First-principles data

With MACE-MPA-0 (machine-learned potential), we obtain for Al3CoRe2 (space group No. 123) a frequency of the lowest Γ-point optical mode (negative values denote imaginary frequencies) of 78.73 cm^-1.

With SevenNet-0 (machine-learned potential), we obtain for ZnRh2Ru (space group No. 119) a frequency of the lowest Γ-point optical mode (negative values denote imaginary frequencies) of 65.19 cm^-1.

Calculations on Nb4S5Se3 (space group No. 156) with rVV10 yield a frequency of the lowest Γ-point optical mode (negative values denote imaginary frequencies) of 10.45 cm^-1.

With PBEsol, we obtain for Ca2SbN3 (space group No. 15) a frequency of the lowest Γ-point optical mode (negative values denote imaginary frequencies) of 124.0 cm^-1.